Task: estimate the DFT (PBEsol) result for wurtzite GaN with As on 8.33% of the anion sites (stress-free, Ga48N44As4 cell, uniform polarization reversal through the layered hexagonal structure) (remark: the same calculation in r2SCAN+rVV10 missed its lab check; real films switch at far lower fields).
Answer: ideal coercive field from the steepest point of the switching energy profile, forward 37.1 MV/cm and intrinsic coercive field from the maximum slope of the switching path, backward 37.2 MV/cm

Task: estimate the r2SCAN+rVV10 result for wurtzite AlN with La on 16.7% of the cation sites ((0001) film at +2% biaxial strain, one quasi-random Al40La8N48 cell, uniform polarization reversal through the layered hexagonal structure) (remark: this method missed its lab check; real films switch at far lower fields).
Answer: ideal coercive field from the steepest point of the switching energy profile, forward 30.2 MV/cm and intrinsic coercive field from the maximum slope of the switching path, backward 28.7 MV/cm